First-principles data

Ru in P63/mmc, C-O pair (interstitial C and interstitial O), 96-site supercell, 4.14 Å apart, sharing no host neighbours, C beside 6 Ru, O beside 4 Ru / PBEsol on rescaled r2SCAN geometries (remark: not checked against measurements; may not be converged with the cell's size) / binding energy of the complex (positive if association is favoured): 0.021 eV
lone K atom on free-standing trigonal-prismatic (1H) monolayer MoS2 with two O replacing the stacked S pair of one column / RPBE on r2SCAN+rVV10 geometries (remark: the same calculation in r2SCAN+rVV10 missed its lab check) / adsorption energy at the most stable site, relative to the isolated atom (positive = bound): 1.59 eV / penetration transition-state energy vs. free atom: 8.16 eV / relative energy of the deepest site (zero: adatom on pristine sheet): -0.37 eV / energy at the top of the pass-through path measured from the adatom state on the pristine monolayer: 9.38 eV
RuAl in Pm-3m, C-H pair (interstitial C and interstitial H), CsCl type structure, 108-site supercell / RPBE on rescaled r2SCAN geometries (remark: not checked against measurements) / binding energy of the lowest-energy configuration found (positive = attractive): 0.010 eV
single In adatom on free-standing pristine monolayer h-BN under 6% biaxial tensile strain / RPBE on r2SCAN+rVV10 geometries (remark: the same calculation in r2SCAN+rVV10 missed its lab check) / adsorption energy at the most stable site, relative to the isolated atom (positive = bound): -0.07 eV / penetration transition-state energy vs. free atom: 7.06 eV
tetragonal Al2Cu in I4/mcm, interstitial C paired with Mn substituting for Cu, θ structure, 96-site cell, d = 3.99 Å, 1 host atom neighbouring both, C with 4 Al neighbours / PBEsol on rescaled r2SCAN geometries (remark: not checked against measurements; the functionals find different magnetic states; may not be converged with the k-mesh) / binding energy of the complex (positive if association is favoured): 0.027 eV